First-principles data

The (100) surface of NaPb2IO6 (P21/c) (ending in half a plane of Na over O, from the bulk band edges) was studied in HSE06, where its ionization potential equals 5.60 eV. Within r2SCAN with HSE06 band edges, mercury-site lithium in tetragonal mercury zinc sulfide (HgZnS<sub>2</sub>) (P-4m2, tetragonal) (at the chemical potential limit most favorable to the defect) is found to have a formation energy with Fermi level at valence band top (charge +1) of 0.55 eV and a formation energy with Fermi level at valence band top (charge -1) of 0.85 eV.